DFT results

According to r²SCAN, the (201̄) surface plane of CaCrOTe₂ (space group C2/m) (terminated by a half-occupied layer of Cr, with Te beneath) has an isotropic part of the surface stress tensor (positive for tension) of -0.4 N/m.
At the r²SCAN+rVV10 level, the (110) surface plane of ordered MgTe₀.₅S₀.₅ (space group I4̄2d) (Mg-terminated, with TeS beneath) shows an isotropic part of the surface stress tensor (positive for tension) of 0.1 N/m.
At the r²SCAN level, the (101̄2) surface plane of AgIrSbO₆ (space group P3̄1c) (terminated by 2 O, with 2 O and IrSb beneath) shows an isotropic part of the surface stress tensor (positive for tension) of 0.0 N/m.
At the r²SCAN+U level, the (101̄) surface plane of MnTiO₄ (space group P2₁/c) (terminated by 2 O, with MnTi beneath) shows an isotropic part of the surface stress tensor (positive for tension) of 0.7 N/m.
According to r²SCAN, the (010) surface plane of HoCoGe₂ (space group Cmcm) (Ge-terminated, with Ho beneath) has an isotropic part of the surface stress tensor (positive for tension) of 0.7 N/m.
According to r²SCAN, the (001) surface plane of La₂Cu₂P₃ (space group C2/m) (La-terminated, with P beneath) has an isotropic part of the surface stress tensor (positive for tension) of 0.3 N/m.
At the r²SCAN+rVV10 level, the (10-10) surface of EuAuSb (space group P63/mmc) (ending in Au (out of AuSb) over Sb (out of AuSb) and 2 Eu) shows an isotropic part of the surface stress tensor (positive for tension) of -0.6 N/m.
According to r²SCAN, the (110) surface of Co5Al3 (space group Cmmm) (ending in half a plane of CoAl over CoAl and 2 Co) has an isotropic part of the surface stress tensor (positive for tension) of 2.1 N/m.
According to r²SCAN+rVV10, the (114) surface plane of ordered Cd₀.₂₅Zn₀.₇₅Se (space group P4̄m2) (CdZn₃Se₄-terminated, with CdZn₃Se₄ beneath) has an isotropic part of the surface stress tensor (positive for tension) of 0.4 N/m.
At the r²SCAN+rVV10 level, the (010) surface plane of Ba₇TeSe₅ (space group Cmcm) (Te-terminated, with 2 Se and 2 Ba beneath) shows an isotropic part of the surface stress tensor (positive for tension) of -0.6 N/m.
According to r²SCAN+rVV10, the (011) surface plane of Rb₂AgVS₄ (space group Fddd) (Rb-terminated, with S beneath) has an isotropic part of the surface stress tensor (positive for tension) of 0.2 N/m.
At the r²SCAN level, the (100) surface plane of body-centered cubic Ba (terminated by a half-occupied layer of Ba, with Ba beneath) shows an isotropic part of the surface stress tensor (positive for tension) of 0.2 N/m.
At the r²SCAN level, the (112̄0) surface plane of InMo₆S₈ (space group R3̄) (S-terminated, with S beneath) shows an isotropic part of the surface stress tensor (positive for tension) of 0.7 N/m.
According to r²SCAN, the (110) surface plane of Y₂Pt₂In (space group P4/mbm) (terminated by a half-occupied layer of In, with Y beneath) has an isotropic part of the surface stress tensor (positive for tension) of 1.0 N/m.
At the r²SCAN level, the (001) surface plane of orthorhombic Ni₃Sn₂ (Sn-terminated, with 3 Ni beneath) shows an isotropic part of the surface stress tensor (positive for tension) of 1.7 N/m.
At the r²SCAN level, the (001) surface plane of La₅Ti₂O₁₂ (space group C2/m) (terminated by a half-occupied layer of La, with 2 O beneath) shows an isotropic part of the surface stress tensor (positive for tension) of 0.9 N/m.
According to r²SCAN, the (011) surface of ZrTa2C3 (space group Immm) (ending in half a plane of Zr over C) has an isotropic part of the surface stress tensor (positive for tension) of 1.9 N/m.
At the r²SCAN+rVV10 level, the (010) surface plane of GaAlSe₃ (space group Cc) (terminated by a half-occupied layer of Ga₂Se₂, with AlSe₂ beneath) shows an isotropic part of the surface stress tensor (positive for tension) of 0.2 N/m.
At the r²SCAN level, the (001) surface of CoV2Se4 (space group C2/m) (ending in Se over half a plane of Co and V) shows an isotropic part of the surface stress tensor (positive for tension) of 1.2 N/m.
According to r²SCAN, the (100) surface of Sc5Ag4Si6 (space group Immm) (ending in Sc5Ag4Si6 over Sc5Ag4Si6) has an isotropic part of the surface stress tensor (positive for tension) of 1.0 N/m.
At the r²SCAN level, the (201̄) surface plane of HfNb₅C₄ (space group C2/m) (terminated by a half-occupied layer of Nb, with Nb and 2 C beneath) shows an isotropic part of the surface stress tensor (positive for tension) of 2.5 N/m.
According to r²SCAN, the (101) surface plane of Li₂SnS₃ (space group C2/c) (Li₂SnS₃-terminated, with Li₂SnS₃ beneath) has an isotropic part of the surface stress tensor (positive for tension) of 0.8 N/m.
According to r²SCAN, the (110) surface plane of full-Heusler Co₂FeAl (Co₂FeAl-terminated, with Co₂FeAl beneath) has an isotropic part of the surface stress tensor (positive for tension) of 1.4 N/m.
According to r²SCAN, the (101̄0) surface plane of YPdIn (space group P6̄2m) (terminated by a half-occupied layer of YPdIn, with In beneath) has an isotropic part of the surface stress tensor (positive for tension) of 0.8 N/m.